Computed values

* gas-phase reaction Li(dmap) → Li + dmap, dmap: 1-dimethylamino-2-propoxo: PBE0-D3(BJ) (remark: not checked against measurements) bond-breaking enthalpy at 298 K 384.9 kJ mol⁻¹, reaction entropy change at 298 K, 1 bar 136 J/(mol K)
* gas-phase reaction Mo(NtBu)2(OH)2 → Mo(NtBu)2(OH) + OH: r²SCAN-D4//PBE0-D3(BJ) (remark: not checked against measurements) bond-breaking enthalpy at 298 K 431.8 kJ mol⁻¹
* the gas-phase reaction InCl(OH)2 → InCl(OH) + OH: CCSD(T)//PBE0-D3(BJ) (remark: not checked against measurements) bond-breaking enthalpy at 298 K 346.8 kJ mol⁻¹
* gas-phase reaction Ir(EtCp)(chd) → Ir(EtCp) + chd, chd: 1,3-cyclohexadiene: CCSD(T)//PBE0-D3(BJ) (remark: not checked against measurements) bond-breaking enthalpy at 298 K 469.5 kJ mol⁻¹
* gas-phase reaction ZrCp2(OH)2 → ZrCp2(OH) + OH: ωB97M-V//PBE0-D3(BJ) (remark: not checked against measurements) bond-breaking enthalpy at 298 K 440.6 kJ mol⁻¹, Gibbs energy change on reaction at 298 K and 1 bar 389 kJ mol⁻¹, Gibbs energy change on reaction at 500 K and 1 bar 354 kJ mol⁻¹, Gibbs energy change on reaction at 700 K and 1 bar 321 kJ mol⁻¹
* gas-phase reaction PCl2(SMe) → PCl2 + SMe: ωB97M(2)//PBE0-D3(BJ) (remark: not checked against measurements) bond-breaking enthalpy at 298 K 262.2 kJ mol⁻¹
* gas-phase reaction Sn(iPr-fmd)2 → Sn(iPr-fmd) + iPr-fmd, iPr-fmd: N,N'-diisopropylformamidinato: ωB97M-V//PBE0-D3(BJ) (remark: not checked against measurements) bond-breaking enthalpy at 298 K 309.6 kJ mol⁻¹, Gibbs energy change on reaction at 298 K and 1 bar 243 kJ mol⁻¹, Gibbs energy change on reaction at 500 K and 1 bar 197 kJ mol⁻¹, Gibbs energy change on reaction at 700 K and 1 bar 150 kJ mol⁻¹
* gas-phase reaction AlEt3 → AlEt2 + Et: CCSD(T)//PBE0-D3(BJ) (remark: not checked against measurements) bond-breaking enthalpy at 298 K 320.1 kJ mol⁻¹
* gas-phase reaction InCpCl2 → InCl2 + Cp: ωB97M(2)//PBE0-D3(BJ) (remark: not checked against measurements) bond-breaking enthalpy at 298 K 225.9 kJ mol⁻¹
* gas-phase reaction PH2Ph → PH2 + Ph: ωB97M(2)//PBE0-D3(BJ) (remark: not checked against measurements; a structure keeps a stray imaginary mode) bond-breaking enthalpy at 298 K 352.5 kJ mol⁻¹
* gas-phase reaction BCl3(py) → BCl3 + pyridine, py: pyridine: r²SCAN-D4//PBE0-D3(BJ) (remark: this method missed its lab check) bond-breaking enthalpy at 298 K 108.7 kJ mol⁻¹
* the gas-phase reaction V(nPr)Cl3 → VCl3 + nPr: CCSD(T)//PBE0-D3(BJ) (remark: the program warned about an electronic state) bond-breaking enthalpy at 298 K 203.4 kJ mol⁻¹
* gas-phase reaction V(NH2)4 → V(NH2)3 + NH2: ωB97M-V//PBE0-D3(BJ) (remark: not checked against measurements) bond-breaking enthalpy at 298 K 310.4 kJ mol⁻¹, Gibbs energy change on reaction at 298 K and 1 bar 255 kJ mol⁻¹, Gibbs energy change on reaction at 500 K and 1 bar 218 kJ mol⁻¹, Gibbs energy change on reaction at 700 K and 1 bar 182 kJ mol⁻¹
* gas-phase reaction Cr(CO)5(thf) → Cr(CO)5 + THF, thf: tetrahydrofuran: CCSD(T)//PBE0-D3(BJ) (remark: the program warned about an electronic state) bond-breaking enthalpy at 298 K 111.8 kJ mol⁻¹
* the gas-phase reaction BCl3(PMe3) → BCl3 + PMe3: ωB97M-V//PBE0-D3(BJ) (remark: this method missed its lab check) bond-breaking enthalpy at 298 K 120.8 kJ mol⁻¹, Gibbs energy change on reaction at 298 K and 1 bar 72 kJ mol⁻¹, Gibbs energy change on reaction at 500 K and 1 bar 37 kJ mol⁻¹, Gibbs energy change on reaction at 700 K and 1 bar 3 kJ mol⁻¹
* gas-phase reaction Sb(NHtBu)3 → Sb(NHtBu)2 + NHtBu: PBE0-D3(BJ) (remark: not checked against measurements) bond-breaking enthalpy at 298 K 246.1 kJ mol⁻¹, reaction entropy change at 298 K, 1 bar 206 J/(mol K)
* gas-phase reaction MnCp(CO)3 → MnCp(CO)2 + CO: r²SCAN-D4//PBE0-D3(BJ) (remark: this method missed its lab check; a ground state's spin is unsure) bond-breaking enthalpy at 298 K 238.9 kJ mol⁻¹
* gas-phase reaction ScCp2(OSiMe3) → ScCp2 + OSiMe3: r²SCAN-D4//PBE0-D3(BJ) (remark: not checked against measurements) bond-breaking enthalpy at 298 K 502.2 kJ mol⁻¹
* gas-phase reaction BCl2(OH) → BCl2 + OH: ωB97M(2)//PBE0-D3(BJ) (remark: not checked against measurements) bond-breaking enthalpy at 298 K 619.2 kJ mol⁻¹
* gas-phase reaction Bi(NiPr2)3 → Bi(NiPr2)2 + NiPr2: ωB97M-V//PBE0-D3(BJ) (remark: not checked against measurements) bond-breaking enthalpy at 298 K 159.5 kJ mol⁻¹, Gibbs energy change on reaction at 298 K and 1 bar 89 kJ mol⁻¹, Gibbs energy change on reaction at 500 K and 1 bar 42 kJ mol⁻¹, Gibbs energy change on reaction at 700 K and 1 bar -5 kJ mol⁻¹
* gas-phase reaction Nb(tBu)Cl4 → NbCl4 + tBu: ωB97M-V//PBE0-D3(BJ) (remark: not checked against measurements) bond-breaking enthalpy at 298 K 109.3 kJ mol⁻¹, Gibbs energy change on reaction at 298 K and 1 bar 50 kJ mol⁻¹, Gibbs energy change on reaction at 500 K and 1 bar 10 kJ mol⁻¹, Gibbs energy change on reaction at 700 K and 1 bar -29 kJ mol⁻¹
* gas-phase reaction GaMe2Cl → GaMeCl + Me: PBE0-D3(BJ) (remark: not checked against measurements) bond-breaking enthalpy at 298 K 304.2 kJ mol⁻¹, reaction entropy change at 298 K, 1 bar 157 J/(mol K)
* gas-phase reaction Zr(OMe)3(SH) → Zr(OMe)3 + SH: r²SCAN-D4//PBE0-D3(BJ) (remark: not checked against measurements) bond-breaking enthalpy at 298 K 373.8 kJ mol⁻¹
* gas-phase reaction ZrCl3(OAc) → ZrCl3 + OAc: PBE0-D3(BJ) (remark: not checked against measurements) bond-breaking enthalpy at 298 K 494.7 kJ mol⁻¹, reaction entropy change at 298 K, 1 bar 174 J/(mol K)
* gas-phase reaction Ga(tBu)Cl2 → GaCl2 + tBu: ωB97M-V//PBE0-D3(BJ) (remark: not checked against measurements) bond-breaking enthalpy at 298 K 270.6 kJ mol⁻¹, Gibbs energy change on reaction at 298 K and 1 bar 215 kJ mol⁻¹, Gibbs energy change on reaction at 500 K and 1 bar 176 kJ mol⁻¹, Gibbs energy change on reaction at 700 K and 1 bar 138 kJ mol⁻¹
* gas-phase reaction Sb(SiMe3)Cl2 → SbCl2 + SiMe3: ωB97M(2)//PBE0-D3(BJ) bond-breaking enthalpy at 298 K 253.0 kJ mol⁻¹
* gas-phase reaction AlH2(iBu) → AlH2 + iBu: ωB97M-V//PBE0-D3(BJ) (remark: not checked against measurements) bond-breaking enthalpy at 298 K 334.9 kJ mol⁻¹, Gibbs energy change on reaction at 298 K and 1 bar 284 kJ mol⁻¹, Gibbs energy change on reaction at 500 K and 1 bar 248 kJ mol⁻¹, Gibbs energy change on reaction at 700 K and 1 bar 212 kJ mol⁻¹
* gas-phase reaction TaF4(NCO) → TaF4 + NCO: PBE0-D3(BJ) (remark: not checked against measurements) bond-breaking enthalpy at 298 K 435.4 kJ mol⁻¹, reaction entropy change at 298 K, 1 bar 166 J/(mol K)
* gas-phase reaction InFCl2 → InFCl + Cl: r²SCAN-D4//PBE0-D3(BJ) (remark: not checked against measurements) bond-breaking enthalpy at 298 K 350.0 kJ mol⁻¹
* gas-phase reaction ZnEtCl → ZnEt + Cl: PBE0-D3(BJ) bond-breaking enthalpy at 298 K 445.4 kJ mol⁻¹, reaction entropy change at 298 K, 1 bar 134 J/(mol K)
* the gas-phase reaction Y(vinyl)Cl2 → YCl2 + vinyl: r²SCAN-D4//PBE0-D3(BJ) (remark: not checked against measurements) bond-breaking enthalpy at 298 K 323.7 kJ mol⁻¹
* gas-phase reaction GaMe2 → GaMe + Me: PBE0-D3(BJ) (remark: not checked against measurements) bond-breaking enthalpy at 298 K 144.2 kJ mol⁻¹, reaction entropy change at 298 K, 1 bar 123 J/(mol K)